Computed values

compound	symmetry	system	method	result	observed
ordered W0.5Mo0.5SeTe	P3m1	-	PBE+D3(BJ)	a-axis lattice constant 3.387 Å; unit cell dimension c 13.25 Å; ρ 8.741 g/cm³; average nearest-neighbor distance 2.601 Å	-
MnNi2Si6Zr3	Immm	-	GGA-PBE	a-axis lattice constant 5.176 Å; b 7.801 Å; unit cell dimension c 17.18 Å	-
Nd4Fe3B6	R-3m	-	GGA-PBE	a-axis lattice constant 5.398 Å; unit cell dimension c 22.66 Å	-
TiSi4C5	R3m	-	GGA-PBE	a-axis lattice constant 3.130 Å; unit cell dimension c 38.95 Å; ρ 3.320 g/cm³; average nearest-neighbor distance 1.911 Å; minimum first-shell distance around Ti 1.991 Å; distance from titanium to the furthest atom in its first coordination sphere 2.078 Å	-
GeSi5C5Sn	P3m1	+2.4% biaxial strain in the (0001) plane	rev-vdW-DF2	a-axis lattice constant 3.164 Å; unit cell dimension c 18.80 Å; ρ 3.990 g/cm³; average nearest-neighbor distance 1.992 Å; minimum first-shell distance around Ge 2.501 Å; distance from germanium to the furthest atom in its first coordination sphere 2.501 Å	-
Au3Ge	Fm-3m	-	r²SCAN	a-axis lattice constant 6.587 Å; ρ 15.42 g/cm³; average nearest-neighbor distance 2.852 Å; minimum first-shell distance around Ge 2.852 Å; distance from germanium to the furthest atom in its first coordination sphere 2.852 Å	-
ordered Mg0.5Zn0.5O	P3m1	(0001) plane strained biaxially by +2.4%	GGA-PBE	a-axis lattice constant 3.379 Å; unit cell dimension c 5.064 Å; ρ 4.035 g/cm³; average nearest-neighbor distance 2.014 Å; minimum first-shell distance around Mg 2.009 Å; distance from magnesium to the furthest atom in its first coordination sphere 2.016 Å	-
As2Cl2NbV	P2/m	(010) plane strained biaxially by +2%	GGA-PBEsol	a-axis lattice constant 6.027 Å; b 3.229 Å; unit cell dimension c 6.609 Å; ρ 5.167 g/cm³; average nearest-neighbor distance 2.458 Å; minimum first-shell distance around Cl 2.386 Å	-
PtNiSi2	Pmn21	+4.5% biaxial strain in the (010) plane	GGA-PBEsol	a-axis lattice constant 3.655 Å; b 5.117 Å; unit cell dimension c 6.018 Å; ρ 9.146 g/cm³; average nearest-neighbor distance 2.386 Å; minimum first-shell distance around Si 2.364 Å	-
HfN2Ta	P-6m2	under 6 GPa pressure	GGA-PBEsol	a-axis lattice constant 2.997 Å; unit cell dimension c 5.478 Å; ρ 15.09 g/cm³; average nearest-neighbor distance 2.194 Å; minimum first-shell distance around Hf 2.234 Å; distance from hafnium to the furthest atom in its first coordination sphere 2.234 Å	-
VCoNiSi6	I4mm	+2% biaxial strain in the (001) plane	GGA-PBE	a-axis lattice constant 3.696 Å; unit cell dimension c 18.46 Å; ρ 4.439 g/cm³; average nearest-neighbor distance 2.348 Å; minimum first-shell distance around Ni 2.340 Å; distance from nickel to the furthest atom in its first coordination sphere 2.354 Å	-
Mg2NiSc	P63cm	-	GGA-PBE	a-axis lattice constant 7.914 Å; unit cell dimension c 8.230 Å	-
As5CsMn3O19	Cm	-	PBE+U	a-axis lattice constant 9.495 Å; b 14.71 Å; unit cell dimension c 6.452 Å; angle between the a and c axes of the conventional cell 103.3 degrees	-
Al2PtTi	Fm-3m	under 4.5 GPa pressure	GGA-PBEsol	a-axis lattice constant 6.131 Å; ρ 8.557 g/cm³; average nearest-neighbor distance 2.655 Å; Pt-site bond length averaged over the 8 nearest neighbours 2.655 Å	-
Ag3CdSnZn3	Pmm2	(100) plane strained biaxially by +1.6%	GGA-PBEsol	a-axis lattice constant 3.020 Å; b 8.637 Å; unit cell dimension c 5.501 Å; ρ 8.692 g/cm³; average nearest-neighbor distance 2.749 Å; minimum first-shell distance around Sn 3.020 Å	-
ordered In0.25Ga0.5Al0.25Sb	R3m	-	GGA-PBEsol	a-axis lattice constant 4.407 Å; unit cell dimension c 43.19 Å; ρ 5.269 g/cm³; average nearest-neighbor distance 2.672 Å	-
NaLaMnO4	P4/nmm	-	PBE+U	a-axis lattice constant 3.750 Å; unit cell dimension c 12.93 Å	-
C11b MoSi2	-	[001] axis strained uniaxially by -2.4%	GGA-PBE	a-axis lattice constant 3.231 Å; unit cell dimension c 7.685 Å; ρ 6.296 g/cm³; average nearest-neighbor distance 2.551 Å; minimum first-shell distance around Mo 2.573 Å; distance from molybdenum to the furthest atom in its first coordination sphere 2.614 Å	unstrained MoSi2 (C11b, I4/mmm): density 6.3 g/cm³; unstrained MoSi2 (MoSi2 type, I4/mmm): a = 3.203, c = 7.887 Å
Cu4NiZn5	P4/mmm	(001) plane strained biaxially by -0.8%	GGA-PBE	a-axis lattice constant 2.701 Å; unit cell dimension c 17.66 Å; ρ 8.244 g/cm³; average nearest-neighbor distance 2.590 Å; minimum first-shell distance around Zn 2.529 Å; distance from zinc to the furthest atom in its first coordination sphere 2.701 Å	-
Bi4BrNO4	C2/m	[010] axis strained uniaxially by -1.5%	GGA-PBEsol	a-axis lattice constant 11.88 Å; b 3.542 Å; unit cell dimension c 8.584 Å; ρ 9.279 g/cm³; average nearest-neighbor distance 2.304 Å; minimum first-shell distance around O 2.183 Å	-
Pb3Se2Te	Immm	[010] axis strained uniaxially by -0.8%	GGA-PBE	a-axis lattice constant 4.476 Å; b 6.308 Å; unit cell dimension c 13.45 Å; ρ 7.936 g/cm³; average nearest-neighbor distance 3.116 Å; minimum first-shell distance around Pb 3.100 Å	-
ordered Mg0.2Zn0.8S	R3m	-	GGA-PBE	a-axis lattice constant 3.883 Å; unit cell dimension c 47.71 Å; ρ 3.567 g/cm³; average nearest-neighbor distance 2.366 Å	-
ordered GaAs0.2Sb0.8	I-4	-	GGA-PBEsol	a-axis lattice constant 9.519 Å; unit cell dimension c 6.024 Å; ρ 5.540 g/cm³; average nearest-neighbor distance 2.555 Å	-
Al2As5Ga5P2	R3m	-	GGA-PBE	a-axis lattice constant 4.012 Å; unit cell dimension c 68.80 Å; ρ 4.357 g/cm³; average nearest-neighbor distance 2.441 Å; minimum first-shell distance around Al 2.429 Å; distance from aluminum to the furthest atom in its first coordination sphere 2.482 Å	-